{"formula": "gas-phase formation of Ti(NH2)2I2 and HI from Ti(NH2)I3 and NH3 by protonolysis", "xc": "CCSD(T)//ωB97X-D3(BJ)", "remark": "the same calculation in ωB97M-V missed its lab check on transition metals' reaction enthalpies", "reaction enthalpy at 298 K [kJ/mol]": 60.8}
{"formula": "amorphous silicon nitride with excess silicon and 13 at.% incorporated H (SiN:H, simulated as Si52N56H16)", "case": "reaction Si-N + HBr → Si-Br + H-N of one molecule with one Si-N bond, one scissile bond of 1.78 Å, chosen for a low-energy TS, Si under attack linked to 3 N and 1 Si, leaving-group N linked to 3 Si at 103° and 113° to the scissile bond", "xc": "r2SCAN+rVV10", "remark": "barely checked against measurements; the glass is a bond-switching model; probably about 0.2 eV too low, to judge by coupled cluster on molecules; next to no barrier is left with zero-point energy; the attacked bond doesn't fully break", "activation barrier (from the molecule's lowest state beside the bond) [eV]": 0.06}
{"formula": "monoclinic hafnium(IV) oxide", "case": "zirconium substituting for hafnium adjacent to a hydrogen interstitial defect (Zr_Hf–H_i), charge 0, spin 1/2, about C1 symmetry, nucleus: Zr with 7 O at 2.14 to 2.25 Å and 1 H at 2.34 Å, part of the defect and with the most spin", "xc": "r2SCAN on HSE06 geometries", "remark": "hardly checked against measurements for such a metal; this charge is never the stable one; much of the isotropic part may be the PAW potential's error; the isotropic part is numerically unsure by about 3 MHz; the orbital term is left out, and may be large; the isotropic part lacks core polarization; in a test radical the isotropic part was over 25% off the all-electron value", "isotropic ⁹¹Zr hyperfine coupling a [MHz]": 69.0}
{"formula": "B/P co-doped amorphous silica (3 B and 2 P per 14 Si, Si28B6P4O75 supercell)", "case": "reaction P=O + H2 → P(H)-OH of one molecule with one P=O bond, at one 1.45 Å bond picked as typical, with the attacked P bonded to O at 1.45, O at 1.56, O at 1.56 and O at 1.58 Å, and the double bond's O to 1 P, in the product", "xc": "r2SCAN+rVV10", "remark": "the glass is a bond-switching model", "Bader charge of the attacked P [e]": 3.58, "Bader charge of the double bond's O [e]": -1.37, "Bader charge of the molecule's attacking H [e]": -0.55, "Bader charge of the transferred H [e]": 0.64}